Task: estimate the r²SCAN+U, with HSE06's ε∞ result for CaNdNiTaO6 [P-1].
Answer: low-frequency dielectric constant 20

Task: estimate the r2SCAN result for Rb2Zn2HfS5 [Cmcm].
Answer: bulk modulus 35 GPa